formula	space group	case	functional	calculated smallest direct gap [eV]
Zr3TiO8	P-43m	-0.8% biaxial strain in the (001) plane	HSEsol	5.116
CdZn2SSe2	Cm	+3% uniaxial strain along [100]	DFT-PBEsol	0.878